{"formula": "bare TiN(100) slab", "case": "reaction RuCpEt(CO)2 → Ru(C5H5)(CO)2* + Et* (RuCpEt(CO)2 = dicarbonyl(cyclopentadienyl)(ethyl)ruthenium) at a full inhibitor layer of aniline (bound by aniline → C6H6N* + ½ H2; 4.5 per nm²), less one molecule per cell,, slab cell with a surface area of 1.78 nm²", "xc": "r2SCAN+rVV10", "Bader charge of the reacting Ti atom at the transition state [e]": 1.89, "Bader charge of the reacting Ru atom at the transition state [e]": 0.80, "Bader charge of the reacting C atom at the transition state [e]": -0.31}